## NiTeBr (C2/m)
rMS-RPBEl results
D(E) averaged from about 0.2 eV below to about 0.2 eV above E_F: 0.792 states/eV per atom